Q: What does rev-vdW-DF2 on r²SCAN+rVV10 geometries give for one N2 molecule in glassy SiO₂ (diffusion bottleneck of a single cell, in an Si9O9 ring, centered 2.23 Å from the closest atom of the guest-free glass, closest contact d(N–O) = 2.60 Å) (remark: not checked against measurements; a learned potential made the glass)?
A: The overall permeation barrier along the optimal minimum-energy path (MEP) through the glass, referenced to the isolated gas species is 1.03 eV and the percolation barrier for diffusion through the glass, measured from the deepest site is 1.34 eV.

Q: What does LAK on r²SCAN geometries give for a Zn atom (bonded to 5 O; 3.97 Å from the defect) at an O vacancy (charge +2; the missing O was bonded to 1 In, 1 Ga and 2 Zn; nearest metals Zn at 1.9 Å, Ga at 2.1 Å, Zn at 2.5 Å, In at 3.0 Å and Ga at 3.1 Å) in amorphous InGaZnO4 (remark: such values missed their lab check; a learned potential made the glass; the sign means little, as η is near 1)?
A: The ⁶⁷Zn NMR quadrupolar coupling parameter C_Q is -13.9 MHz.